DFT results

| Formula | Case | Functional | Remark | Result |
|---|---|---|---|---|
| β-Si₃N₄(0001) with NH₂ at 6.0 × 10¹⁴ cm⁻² and NH at 6.0 × 10¹⁴ cm⁻² | reaction N-SiH2(NEt2)* + N2H4 → N-SiH2(NHNH2)* + HNEt2 (co-reactant's ligand exchange; following N-H* + SiH2(NEt2)2 → N-SiH2(NEt2)* + HNEt2; the grafted Si is bonded to one NH of the surface), 1.50 nm² cell | r2SCAN+rVV10 | charges from the smooth valence density | AIM charge of the reacting Si atom in the transition structure 2.85 e; AIM charge of the reacting H atom in the transition structure 0.49 e |
| one monolayer of Sn₂SeTe in the SnS structure type, oriented with Sn,Se above and Sn,Te below | relaxed from a polar start | DFT (PBEsol) | not checked against measurements | armchair-direction cell parameter 4.429 Å; zigzag lattice parameter azz 4.349 Å; thickness measured from the bottom atomic plane to the top atomic plane 2.92 Å; ferroelectric displacement of the metal atoms in the armchair direction 0.182 Å; in-plane 2D polarization 172 pC/m; electrostatic potential jump across the slab, top minus bottom vacuum 0.011 V |
| polar o-phase (Pca21) ZrO₂ (010) film with 6 layers of metal ions and vacuum on both sides | polar axis c, 2×1 cell, bare, doped with 1 La for Zr and 1 interstitial H per 54 Å² cell, dopants in the second cation layer | r2SCAN+rVV10 | not checked against measurements | average effective coordination number of La 6.8; average bond length d_avg at the La site 2.440 Å; average Bader charge of La 2.17 e; shortest La–H distance 3.06 Å; avg. bond-vector change (far from dopants) 0.02 Å |
| O vacancy near the interface of orthorhombic HfO₂(100) on amorphous Al₂O₃ | 0.1 Å into the amorphous Al2O3 from interface 2, at a site bonded to 2 Al + 2 Hf | r2SCAN meta-GGA | one site in one model; a metastable level in HSE06; the same calculation in HSE06 missed its lab check | Et − EV (+1/0, o-HfO₂) 3.39 eV |
| TiO₂/HfO₂ superlattice (anatase structure, (001) orientation) | 2 and 1 cation planes in turn, stress-free, space group C2/c, the ideal anatase cell's axes a ≤ b | DFT (PBEsol) | the same calculation in r2SCAN+rVV10 missed its lab check | frequency of the soft mode polarized along a 213 cm⁻¹; soft-mode frequency along the b axis 213 cm⁻¹; polar soft-mode frequency ωSM along c 135 cm⁻¹; soft-mode fraction of the ionic dielectric constant along a 0.19; b-axis soft-mode contribution normalized to the b-axis ionic dielectric constant 0.19; Δε_soft/ε_ion along c 0.12 |
| amorphous In-Ga-Zn-O (In:Ga:Zn = 3:1:1) | H atom (neighbours Zn at 1.67 Å (which has 3 O), Zn at 2.00 Å (4 O); nearest O at 2.68 and 2.69 Å) at an O vacancy holding one H (charge 0; as H on metal; the missing O was bonded to 1 In and 3 Zn; nearest metals Zn at 2.0 Å, Zn at 2.0 Å, In at 2.2 Å, Zn at 2.8 Å and In at 3.0 Å) | r2SCAN meta-GGA | not checked against measurements; a learned potential made the glass; it may ionize in a larger cell; this form is never the stable one in HSE06 | isotropic part of the ¹H hyperfine tensor 93.3 MHz; principal value of A(¹H) with the smallest magnitude 91.0 MHz; principal ¹H hyperfine coupling constant of intermediate magnitude 91.9 MHz; principal ¹H hyperfine coupling constant of greatest magnitude 96.9 MHz |
| reaction Al(CH3)3* → Al(CH3)2* + CH3* on Ru(10-15) precovered with 2.4 Me-amd per nm² | 1.69 nm² cell, Me-amd: N,N'-dimethylacetamidinate | r2SCAN+rVV10//rev-vdW-DF2 | the same calculation in rev-vdW-DF2 missed its lab check on clean surfaces' barriers; an adsorbed state may be short-lived; it may split as it lands; the barrier may be far too high, as the path may not begin at the reactant's lowest pose | barrier height from the adsorbed reactant to the transition state 0.54 eV |
| the gas-phase ligand exchange MoCl5 + Al(N(CH3)2)3 → Mo(N(CH3)2)Cl4 + Al(N(CH3)2)2Cl | - | r2SCAN-D4//ωB97X-D3(BJ) | not checked against measurements | enthalpy of TS 2 of 2 at 298 K relative to the separated reactants, doublet surface -132.4 kJ/mol |
| zircon (ZrSiO₄) | F-for-O substitution, net spin 1 μB at charge 0 and 0 μB at charge -1, in a metastable form at charge 0 | HSE06 hybrid DFT | one charge is never the lowest (negative U) | charge-state transition level (0/−1) referenced to the VBM 4.64 eV; charge-state transition level (0/−1) under the CBM 1.82 eV |
| amorphous In-Ga-Zn-O (In:Ga:Zn = 2:1:2) | Zn atom (with a share of the trapped electrons; neighbours O at 2.10, 2.13, 2.15 and 2.27 Å; nearest metal Ga at 2.61 Å; 1.92 Å from the defect) at an O vacancy (charge 0; the missing O was bonded to 2 Ga and 1 Zn; nearest metals Ga at 1.3 Å, Zn at 1.9 Å, Ga at 2.7 Å, Zn at 2.8 Å and In at 3.4 Å) | LAK ΔSCF on r2SCAN geometries | not checked against measurements; a learned potential made the glass; includes a lasting rearrangement of the glass | Zn 2p XPS binding energy shift vs. the mean over Zn atoms in the defect-free film -0.12 eV |
| OH-terminated α-cristobalite SiO₂(101) with 4.9 OH nm⁻² as single silanols | reaction O-GeH3* + NH3 → O-GeH2(NH2)* + H2 (co-reactant's ligand exchange; following O-H* + Ge2H6 → O-GeH3* + GeH4; the grafted Ge is bonded to one O of the surface; GeH3 = germyl), 1.63 nm² cell | r2SCAN+rVV10 | - | TS bond length of the new Ge-N bond 1.98 Å; TS bond length of the new H-O bond 1.79 Å; H–H separation in the transition state (bond formed in the reaction) 0.97 Å; saddle-point distance R(N···H) of the bond broken in the reaction 1.04 Å; saddle-point distance R(O···H) of the bond broken in the reaction 1.26 Å; saddle-point distance R(Ge···H) of the bond broken in the reaction 1.96 Å |
| AlHCp adsorbed on Al/Cu-terminated η2-CuAl(001) (axes b < c < a) | - | rev-vdW-DF2 | this method missed its lab check | reaction energy of formation from solid aluminum, gaseous CH₄ and gaseous H₂ 4.87 eV |
| surface-hydroxylated α-Al₂O₃(0001) with bridge-bonded OH at an areal density of 15.3 nm⁻² | band of the bend of OH bonded to two Al (the 3rd highest in wavenumber of 4 such; 2 modes per cell) at the reacting site before the step Ru(chd)(CO)3 → Ru(chd)(CO)2* + CO (chd = 1,3-cyclohexadiene), 1.4 nm² cell | DFT (PBEsol) | not checked against measurements; less sure, as it couples to atoms that were held | out-of-plane IR intensity per cell 4.7 km/mol |
| amorphous In-Ga-Zn oxide (In:Ga:Zn = 2:3:1) | O atom (bonded to 3 Ga and 1 Zn; 3.26 Å from the defect) at an O vacancy (charge +2; the missing O was bonded to 1 In, 1 Ga and 1 Zn; nearest metals Zn at 1.7 Å, Ga at 1.9 Å, In at 2.3 Å, Ga at 3.5 Å and Ga at 3.8 Å) | r2SCAN meta-GGA | not checked against measurements; a learned potential made the glass; without the cell's charged background, about 0.2 eV higher per unit of positive charge; with the core hole its sign may differ | initial-state ΔBE(O 1s) vs. the O mean in the defect-free film 0.43 eV; initial-state O 1s core-level binding energy shift relative to the same atom in the defect-free structure -0.26 eV |
| wurtzite GaN co-doped with Zn (25% of cation sites) and Ge (25% of cation sites) | stress-free, one quasi-random Ga24Zn12Ge12N48 cell | r2SCAN+rVV10 | - | mean basal-plane Born effective charge of Ga (⊥ c) 2.69 e; mean Z*33 of Ga (3 ∥ c) 2.81 e; mean basal-plane Born effective charge of Zn (⊥ c) 1.92 e; mean Z*33 of Zn (3 ∥ c) 2.06 e; mean basal-plane Born effective charge of Ge (⊥ c) 3.13 e; mean Z*33 of Ge (3 ∥ c) 3.27 e |
| bare (100)-oriented TiN surface | ordered monolayer of the alcohol C10H5F17O (R-OH → RO* + ½ H2, R = 1H,1H,2H,2H-perfluorodecyl), 2.8 molecules per nm², 1 per cell | r2SCAN+rVV10 on rev-vdW-DF2 geometries | this kind of calculation missed its lab check; such changes were mostly too negative | Φ_coated − Φ_uncoated 0.96 eV |